formula  functional  remark  result
P-4m2 Ga2AsP(100) [zincblende (110)] on F-43m CuBr(110)  r2SCAN+rVV10 with HSE06 band edges  not checked against measurements  VBO (Ga2AsP relative to CuBr) 0.46 eV; CBO (Ga2AsP relative to CuBr) 0.03 eV
germanium dioxide (100) [P4_2/mnm] covered by erbium antimonide (100) [Fm-3m]  r2SCAN+rVV10  this method failed a lab check: work of separation  work of separation 1.32 J/m^2